Computed values

Crystal; Symmetry; Theory; Mean Bader charge (Sr) [e]; Mean Bader charge (Ir) [e]; Mean Bader charge (V) [e]; Mean Bader charge (O) [e]
SrIrVO6; C2; r²SCAN; 1.71; 2.06; 2.31; -1.01